{"compound": "Fe3CoMnNi", "space_group": "P4mm", "system": "+2.4% shear strain between [001] and [110]", "method": "LDA", "spin polarisation near the Fermi level [%]": 2.80, "largest spin moment on one atom [μB]": 1.505, "energy relative to the unstrained cell [meV/atom]": 3.626, "shear stress [GPa]": 4.925}
{"compound": "BaCd2Sb2", "space_group": "No. 164", "method": "PBEsol", "bulk modulus [GPa]": 42}